Computed values

When Si on C's site near the interface of SiO2 on 4H-SiC(1-100) (0.2 Å into the amorphous SiO2 from interface 1, at a site bonded to 1 O + 3 Si) is calculated with HSE06 hybrid DFT (remark: one site in one model; this method missed its lab check), the vertical level above valence band of 4H-SiC (charge +1 to 0) is 1.04 eV, the relaxation energy after the vertical transition (charge +1 to 0) is 0.54 eV, the vertical level above valence band of 4H-SiC (charge 0 to +1) is 0.08 eV, the relaxation energy after the vertical transition (charge 0 to +1) is 0.43 eV and the mass-weighted displacement ΔQ between the charge states (+1/0) is 1.2 amu^½ Å.